crystal & space group & functional & TiPtGe–TiPdGe mixing energy (F-43m endmembers as reference) [meV atom⁻¹] \\
\hline
tetragonal Ti2PdPtGe2 & P-4m2 & r2SCAN+SOC & 1.402 \\